Calculated properties

With r²SCAN+D4, we obtain for rhombohedral As1 Be1 K2 P1 Rb2 [#160] (uniaxial [11-20] strain of -3%) a calculated smallest direct gap of 1.357 eV.
Calculations on hexagonal As1 B1 Ga1 N1 [#187] with r²SCAN+D3(BJ) yield an electron effective mass of 0.10 m_e.